First-principles data

When a free-standing 2.04 nm diameter [100] nanowire of Ta [Im-3m] (60 atoms per repeat) is calculated with r2SCAN meta-GGA (remark: this method missed its lab check on elements' work functions), the workfunction ϕ is 4.13 eV.
When C<sub>2</sub>H<sub>5</sub>* on Al/Cu-terminated θ-CuAl<sub>2</sub>(101) (1.41 nm² cell) is calculated with rev-vdW-DF2, the work function at a coverage of 0.7 per nm² is 4.48 eV, the Bader net charge per adsorbed species (mean) at 0.7/nm² is -0.66 e, the work function at a coverage of 2.1 per nm² is 4.22 eV, the Bader net charge per adsorbed species (mean) at 2.1/nm² is -0.67 e, the work function at a coverage of 3.6 per nm² is 4.08 eV and the Bader net charge per adsorbed species (mean) at 3.6/nm² is -0.67 e.
We ran rev-vdW-DF2//r2SCAN+rVV10 on initially bare ZrN(100) with 4.8 N per 100 Å² replaced by O (0.84 nm² cell) and found that its vacuum level relative to the Fermi level is 2.90 eV and its work-function difference, modified minus unmodified surface is 0.18 eV.
We ran r2SCAN+rVV10 on TiN(100) + 11.2 S/nm² (adsorbed on the bare surface) (0.71 nm² cell) (remark: a rebuilt layer, which a real surface needn't reach) and found that its vacuum level relative to the Fermi level is 6.19 eV and its work-function difference, modified minus unmodified surface is 3.39 eV.